{"formula": "hexagonal HfTaAlC (0001)", "sg": "P63mc", "xc": "r2SCAN", "surface energy [J/m2]": 2.31}